compound	space group	theory	modulus of elasticity in shear [GPa]	Young's modulus [GPa]
LaZn₉Al₂	No. 141	LDA	48	125